Formula & Symmetry & Case & Theory & Remark & Result \\
\hline
NH adsorbed on W(110) & - & 1.14 nm² cell & rev-vdW-DF2 & - & work function at a coverage of 7.0 per nm² 3.23 eV; mean atoms-in-molecules (Bader) net charge per adsorbate at 7.0 per square nanometre -0.96 e; work function at a coverage of 8.8 per nm² 2.93 eV; mean atoms-in-molecules (Bader) net charge per adsorbate at 8.8 per square nanometre -0.96 e; work function at a coverage of 10.5 per nm² 2.79 eV; mean atoms-in-molecules (Bader) net charge per adsorbate at 10.5 per square nanometre -0.96 e \\
an adlayer of Me-amd on Ni/Si-terminated NiSi(010) (axes b < a < c) & - & 1.73 nm² cell, Me-amd: N,N'-dimethylacetamidinate & rev-vdW-DF2 & a forced packing, past saturation & work function at a coverage of 4.0 per nm² 1.90 eV; mean atoms-in-molecules (Bader) net charge per adsorbate at 4.0 per square nanometre -0.92 e \\
fully strained (unrelaxed in-plane) epitaxial Co layer on Au(110) & - & 3 monolayers & r2SCAN+rVV10 & two layers have merged into one denser, buckled layer & E_vac − EF 4.76 eV; min. distance, first deposited layer to substrate gold atoms 2.63 Å; QTAIM (Bader) charge per atom of the first layer 0.28 e; absolute value of the Hirshfeld-projected spin moment per atom, top layer 2.08 Bohr magnetons; d-band center of the topmost atomic layer (EF = 0) -1.90 eV \\
single palladium atom on free-standing graphene with a C monovacancy under a 4% biaxial tensile strain & - & where it lands, in a periodic sheet of 71 atoms & r2SCAN+rVV10 & - & Φ (atom side) 4.25 eV \\
pseudomorphic Al on 1L-WSe2 & - & 2 monolayers & r2SCAN+rVV10 & - & E_vac − EF 4.12 eV; min. distance, first deposited layer to substrate selenium atoms 2.64 Å; QTAIM (Bader) charge per atom of the first layer 0.17 e; absolute value of the Hirshfeld-projected spin moment per atom, top layer 0.00 Bohr magnetons \\
N/Cu(111) with 6.1 N atoms nm⁻² adsorbed on the originally clean surface & - & 0.66 nm² cell & r2SCAN+rVV10 & a rebuilt layer, which a real surface needn't reach; this method missed its lab check on level shifts & φ 4.90 eV; Φ(modified) − Φ(unmodified) -0.05 eV \\
atomic Cl adlayer on Co(0001) & - & 0.85 nm² cell & rev-vdW-DF2 & - & work function at a coverage of 9.4 per nm² 5.40 eV; mean atoms-in-molecules (Bader) net charge per adsorbate at 9.4 per square nanometre -0.46 e; work function at a coverage of 10.6 per nm² 5.67 eV; mean atoms-in-molecules (Bader) net charge per adsorbate at 10.6 per square nanometre -0.44 e; work function at a coverage of 14.1 per nm² 6.38 eV; mean atoms-in-molecules (Bader) net charge per adsorbate at 14.1 per square nanometre -0.37 e \\
molybdenum & Im-3m & free-standing (110) slab, 0.45 nm thick,, 2 atomic layers & PBEsol on rescaled r2SCAN geometries & this method missed its lab check on elements' work functions & electron work function 4.49 eV \\
one Y atom on free-standing graphene with a divacancy whose 4 rim atoms each carry one H & - & where it lands, in a periodic sheet of 74 atoms & r2SCAN+rVV10 & - & Φ (atom side) 3.24 eV \\
pseudomorphic titanium on a bare TiN (100) surface & - & 2 monolayers & r2SCAN+rVV10 & - & E_vac − EF 4.07 eV; min. distance, first deposited layer to substrate nitrogen atoms 2.05 Å; absolute value of the Hirshfeld-projected spin moment per atom, top layer 0.69 Bohr magnetons; d-band center of the topmost atomic layer (EF = 0) 1.11 eV \\
cobalt monoaluminide & Pm-3m & free-standing [111] NW (diameter 0.42 nm), 6 atoms per repeat, as Al3Co3 & RPBE on rescaled PBEsol geometries & this method missed its lab check on elements' work functions & electron work function 4.14 eV \\
C6H6 adsorbate layer on the mixed Mo–Si termination of tetragonal MoSi2(110) & - & 1.61 nm² cell & rev-vdW-DF2 & - & work function at a coverage of 2.5 per nm² 3.63 eV; mean atoms-in-molecules (Bader) net charge per adsorbate at 2.5 per square nanometre -0.08 e; work function at a coverage of 3.1 per nm² 3.42 eV; mean atoms-in-molecules (Bader) net charge per adsorbate at 3.1 per square nanometre -0.06 e; work function at a coverage of 3.7 per nm² 3.29 eV; mean atoms-in-molecules (Bader) net charge per adsorbate at 3.7 per square nanometre -0.06 e \\
fully strained (unrelaxed in-plane) epitaxial Ru layer on Mg(0001) & - & 3 monolayers & r2SCAN+rVV10 & - & E_vac − EF 4.35 eV; min. distance, first deposited layer to substrate magnesium atoms 2.74 Å; absolute value of the Hirshfeld-projected spin moment per atom, top layer 1.75 Bohr magnetons; d-band center of the topmost atomic layer (EF = 0) -1.43 eV \\
fully strained (unrelaxed in-plane) epitaxial Pd layer on Pt(111) & - & 2 monolayers & r2SCAN+rVV10 & the slab's magnetism may be an artefact & E_vac − EF 5.23 eV; min. distance, first deposited layer to substrate platinum atoms 2.75 Å; QTAIM (Bader) charge per atom of the first layer 0.08 e; absolute value of the Hirshfeld-projected spin moment per atom, top layer 0.35 Bohr magnetons; d-band center of the topmost atomic layer (EF = 0) -1.85 eV \\
single-atom Fe on a suspended graphene monolayer with a 21.8° misorientation tilt grain boundary built from pentagons and heptagons & - & where it lands, in a periodic sheet of 96 atoms & r2SCAN+rVV10 & - & Φ (atom side) 3.85 eV \\
ZrN & Fm-3m & free-standing 0.44 nm diameter [111] nanowire, 10 atoms per repeat, as Zr5N5 & RPBE on rescaled r2SCAN geometries & this method missed its lab check on elements' work functions; counted from a Fermi level inside its gap & electron work function 2.90 eV \\